At the HSE06+BSE level, tetragonal Ga2AlN3 (#119) (under uniaxial strain of +1.6% in the [110] direction, other dimensions fixed) shows a refractive index n at 589 nm with electron-hole interaction of 2.360.
At the HSE06+BSE level, cubic Hf3SnO8 (#215) shows a refractive index n at 589 nm with electron-hole interaction of 2.274.
At the HSE06+BSE level, cubic magnesia (#225) (+3.6% equibiaxial strain in (110), other strain components zero) shows a refractive index n at 589 nm with electron-hole interaction of 1.886. In the lab, unstrained MgO (Fm-3m) shows a refractive index of 1.7 (infrared material).
At the HSE06+BSE level, tetragonal CsLiZnSe2 (#119) shows a refractive index n at 589 nm with electron-hole interaction of 2.552.
At the HSE06+BSE level, AlB2N3 (Cm) (+2% biaxial strain in the (001) plane) shows a refractive index n at 589 nm with electron-hole interaction of 2.334.
At the HSE06+BSE level, tetragonal ordered Sr0.5Ca0.5O (#141) shows a refractive index n at 589 nm with electron-hole interaction of 1.935.
At the HSE06+BSE level, SrCa5O6 (C2/m) shows a refractive index n at 589 nm with electron-hole interaction of 1.925.
According to HSE06+BSE, trigonal BaCa2S3 (#164) has a refractive index n at 589 nm with electron-hole interaction of 2.444.
According to HSE06+BSE, cubic Ga3BN4 (#215) has a refractive index n at 589 nm with electron-hole interaction of 2.366.
At the G0W0+BSE level, orthorhombic Li2BaGeSe2S2 (#42) shows a refractive index n at 589 nm with electron-hole interaction of 2.371.
According to HSE06+BSE, trigonal MgAs2O6 (#162) (-0.8% strain applied along the [11-20] axis) has a refractive index n at 589 nm with electron-hole interaction of 1.909.
At the HSE06+BSE level, orthorhombic magnesium silicon nitride shows a refractive index n at 589 nm with electron-hole interaction of 2.145.
At the G0W0+BSE level, Sr2OTe (P4/nmm) shows a refractive index n at 589 nm with electron-hole interaction of 2.344.
According to HSE06+BSE, trigonal ordered Sc0.25Ga0.5Al0.25N (#156) ((0001) plane strained biaxially by -3%) has a refractive index n at 589 nm with electron-hole interaction of 2.426.
According to HSE06+BSE, zinc-blende aluminum arsenide (#216) ((111) plane strained biaxially by +1%) has a refractive index n at 589 nm with electron-hole interaction of 3.390. As measured, unstrained AlAs (F-43m) has a refractive index of 3.2 (300 K).
At the G0W0+BSE level, rhombohedral InScO3 (#161) shows a refractive index n at 589 nm with electron-hole interaction of 2.209.